DFT-PBEsol gives SnSi2Ge3 (space group P3m1) an average volume per atom of 23.7 Å³/atom. DFT-PBEsol predicts that InGaMgO4 (space group R3m) has an average volume per atom of 11.7 Å³/atom.